{"compound": "orthorhombic Sr3Cu3Zn8", "space_group": "Immm", "method": "MS0", "remark": "doubtful: it includes the strain energy of another functional's geometry", "formation energy [eV/atom]": -0.16}